DFT results

amorphous Al₂O₃ surface with OH at an areal density of 7.2 nm⁻², surface O atom (bonded to 3 Al; accepting an H bond from N; 2.5 Å below the adsorbate-free surface's top heavy atom) beside reacted ZrCp(NMe2)3 (turned into C11H24N3Zr (with H from the slab, on O)), adsorbed at a surface density of 0.45 × 10¹⁴ per cm² by r²SCAN+rVV10 (remark: one small patch, and a learned potential made the glass; the surface is metastable, as it has a lower form; other products may be lower) -> smallest bond length d(O–Al) 1.75 Å, longest O–Al bond length 2.27 Å, acceptor···H separation in the H bond accepted from N–H 1.86 Å